Calculated properties

We ran RPBE on an isolated Al adatom at an Sb-alloyed B-type step edge on Al(111) (Sb in alternate edge sites) (remark: the same calculation in r2SCAN+rVV10 missed its lab check on barriers; the added element's arrangement is assumed) and found that its upper-terrace surface diffusion activation energy, hop mechanism is 0.072 eV. We ran r2SCAN+rVV10 on SiMe3Cl adsorbed on amorphous SiO2 with 4.1 Si-CH3 per nm² (molecular adsorption, coverage 0.69 nm⁻²) (remark: one small patch, and a learned potential made the glass) and found that its surface distortion energy is 0.01 eV, its E_def(adsorbate) is 0.02 eV, its interaction energy between the deformed adsorbate and the deformed surface is -0.47 eV and its nonlocal dispersion contribution to the adsorption energy is -0.33 eV.